Computed values

* Zr2V2C3Si in Imm2: HSE N(E) within ~0.2 eV of EF 0.327 states/eV per atom
* Al6AsP2Sb3 in C2/m: HSE computed Eg 0.00 eV